1. amorphous 43.9Al₂O₃–31.6Ta₂O₅–24.6SiO₂ (mol%): HSE06 (remark: a learned potential made the glass) calculated bandgap energy with band tails included 5.18 eV